Calculated properties

## hexagonal Zr3In (P6_3/mmc, no. 194), (0001) surface, 10.3 Å thick
r2SCAN+D3(BJ)-ATM results
surface energy: 1.84 J/m^2

## tetragonal Na2CdSiSe4 (I-42m, no. 121)
r2SCAN+rVV10 results
remark: doubtful
average electron effective mass: 0.22 m0

## monoclinic CaMnIrO4 (P2/m, no. 10)
DFT (PBEsol) results
D(E) averaged from about 0.4 eV below to about 0.4 eV above E_F: 0.253 states/eV per atom
spin polarization around the Fermi energy: 79.04 %
max. Γ phonon freq. (computed cell): 550.4 cm^-1
largest atomic spin magnetic moment: 3.318 Bohr magnetons

## HfNb5C4 (P-1), neutral Hf-on-Nb antisite (site 1 of 3), 30-atom cell, from the pure elements
r2SCAN+SOC results
remark: doubtful: it includes the strain energy of another functional's geometry
defect formation enthalpy ΔH_f: -0.31 eV

## SiGeBi2Te6 (P31m)
DFT-LDA results
B_0: 28 GPa

## triclinic Sn4RuP4 (P1, no. 1)
MS-PBEl results
average electron effective mass: 0.27 m0

## Co3Ni2Si5 (P4/mmm), (110) surface, 5.9 Å film
DFT-LDA results
work function Φ: 5.08 eV

## LaAu2ZnAl2 (P-3m1), (11-20) surface, 4.4 Å film
WC results
remark: doubtful: it includes the strain energy of another functional's geometry
surface energy: 1.30 J/m^2

## tetragonal ZrAu (P4/mmm, no. 123), silver on the gold site, substitution level 1/16
r2SCAN+SOC results
D(E) averaged from about 0.4 eV below to about 0.4 eV above E_F: 0.951 states/eV per atom

## Y2Cr3Al (R-3m)
TASK results
D(E) averaged from about 0.4 eV below to about 0.4 eV above E_F: 1.177 states/eV per atom

## tiemannite (mercuric selenide), lead on the mercury site, substitution level 1/16
DFT (r2SCAN) results
unit cell dimension a: 6.222 angstrom
average distance from the impurity site to the 4 nearest atoms: 2.916 angstrom
relative change in volume per atom: 1.859 %

## antifluorite dimagnesium germanide, gallium on the magnesium site, substitution level 1/32
DFT (PBEsol) results
remark: doubtful
net spin magnetic moment per cell: 0.172 Bohr magnetons
largest atomic spin magnetic moment: 0.001 Bohr magnetons

## rhombohedral ordered PbS0.125Se0.375Te0.5 (R-3m, no. 166), neutral lead vacancy (next to 3 Se and 3 Te), 32-atom simulation cell, with respect to the elemental phases
DFT-LDA results
defect formation enthalpy ΔH_f: 1.87 eV

## orthorhombic MgAg2TeSe4 (Imma, no. 74), (110) surface, 5.6 Å thick
DFT (r2SCAN) results
remark: doubtful: it includes the strain energy of another functional's geometry
surface energy: 0.19 J/m^2

## orthorhombic TiW3N4 (Imm2, no. 44), neutral tungsten vacancy (site 1 of 2), 32-atom simulation cell, with respect to the elemental phases
PET-OMat-S (machine-learned potential) results
defect formation enthalpy ΔH_f: -0.18 eV

## rhombohedral TiMo5Al2 (R-3m, no. 166)
HISS results
D(E) averaged from about 0.4 eV below to about 0.4 eV above E_F: 0.849 states/eV per atom